magnesium cadmium telluride (MgCd₃Te₄) in Amm2, at 300 kelvin
functional: r2SCAN+rVV10
heat-carrier mean free path (median): 120 nm
median speed of heat-carrying phonons: 1.6 km s⁻¹
median lifetime of heat-carrying phonons: 76 ps

SrCo₃(PO₄)₃ in Imma, at 600 kelvin
functional: r2SCAN+U
heat-carrier mean free path (median): 18 nm
median speed of heat-carrying phonons: 3.2 km s⁻¹
median lifetime of heat-carrying phonons: 3.6 ps

calcium yttrium telluride (CaY₂Te₄) in P2/m, at 600 kelvin
functional: r2SCAN+rVV10
heat-carrier mean free path (median): 12 nm
median speed of heat-carrying phonons: 1.6 km s⁻¹
median lifetime of heat-carrying phonons: 8.5 ps

barium thorium selenide (Ba₃ThSe₇) in Imm2, at 600 kelvin
functional: r2SCAN+rVV10
heat-carrier mean free path (median): 11 nm
median speed of heat-carrying phonons: 1.6 km s⁻¹
median lifetime of heat-carrying phonons: 5.5 ps

titanium manganese rhodium silicide (TiMnRhSi) in F4̄3m, at 300 kelvin
functional: DFT (r2SCAN)
heat-carrier mean free path (median): 34 nm
median speed of heat-carrying phonons: 3.2 km s⁻¹
median lifetime of heat-carrying phonons: 13 ps

strontium molybdenum nitride (Sr₃Mo₂N₆) in Imm2, at 600 kelvin
functional: DFT (r2SCAN)
heat-carrier mean free path (median): 13 nm
median speed of heat-carrying phonons: 3.3 km s⁻¹
median lifetime of heat-carrying phonons: 3.7 ps

Co2AlO4 in Imma, at 300 K
functional: r2SCAN+U
heat-carrier mean free path (median): 130 nm
median speed of heat-carrying phonons: 4.3 km s⁻¹
median lifetime of heat-carrying phonons: 28 ps

Li₄GeO₄ in Cmcm, at 300 kelvin
functional: DFT (r2SCAN)
heat-carrier mean free path (median): 33 nm
median speed of heat-carrying phonons: 3.9 km s⁻¹
median lifetime of heat-carrying phonons: 8.0 ps